DFT results

We ran PET-OMat-S (machine-learned potential) on Ca3Ni7SiGe [R-3m] (R-3m order with 0% unlike pairs) and found that its V/N is 15.1 Å^3/atom. When Au8Li3 [No. 12] is calculated with MS-PBEl, the DOS within ~0.4 eV of E_F is 0.259 states/eV per atom.